Simulation summary

1. CrRh2 (P63/mmc, #194), (0001) surface, 19.1 Å slab: r2SCAN+rVV10 surface energy per unit area 1.88 J/m^2
2. antifluorite Mg2C, (111) surface, 18.8 Å slab: PBEsol surface energy per unit area 0.96 J/m^2
3. La2AuZnSi2 (P-6m2), (11-20) surface, 4.3 Å film: PET-OMAD-S (machine-learned potential) surface energy per unit area 1.14 J/m^2
4. Hf4SbAsP2 (P-6m2, #187), (11-20) surface, 3.7 Å slab: PET-OMAD-S (machine-learned potential) surface energy per unit area 1.36 J/m^2
5. Cd3Hg2Te5 (Imm2, #44), (100) surface, 9.2 Å slab: HSE06 surface energy per unit area 0.19 J/m^2
6. TiNb10 (C2/m), (001) surface, 12.3 Å film: HSE06 (remark: doubtful: it includes the strain energy of another functional's geometry) surface energy per unit area 2.57 J/m^2
7. YNiZn3 (P21/m, #11), (010) surface, 6.0 Å slab: PBEsol surface energy per unit area 1.35 J/m^2
8. CaIrO4 (P21/c), (010) surface, 5.1 Å film: HSE06 (remark: doubtful: it includes the strain energy of another functional's geometry) surface energy per unit area 0.65 J/m^2
9. MgRuCoSi (F-43m, #216), (110) surface, 8.2 Å slab: r2SCAN+rVV10 (remark: doubtful: it includes the strain energy of another functional's geometry) surface energy per unit area 2.16 J/m^2
10. Cd5STe4 (Cm, #8), (010) surface, 6.8 Å slab: N12 (remark: doubtful: it includes the strain energy of another functional's geometry) surface energy per unit area 0.20 J/m^2
11. Zn4O3S (I-42m, #121), (100) surface, 7.2 Å slab: r2SCAN surface energy per unit area 1.72 J/m^2
12. FePd4 (I4/m, #87), (110) surface, 4.3 Å slab: MACE-MPA-0 (machine-learned potential) surface energy per unit area 1.63 J/m^2
13. GaAlSSe2 (Cc, #9), (010) surface, 17.2 Å slab: r2SCAN surface energy per unit area 0.38 J/m^2
14. MgPd2 (Pnma, #62), (100) surface, 10.9 Å slab: HISS (remark: doubtful: it includes the strain energy of another functional's geometry) surface energy per unit area 1.41 J/m^2
15. V2WSi6 (C222, #21), (001) surface, 19.1 Å slab: OFR2 (remark: doubtful: it includes the strain energy of another functional's geometry) surface energy per unit area 2.22 J/m^2
16. YPdZn (P-62m), (10-10) surface, 12.5 Å film: PBEsol surface energy per unit area 1.50 J/m^2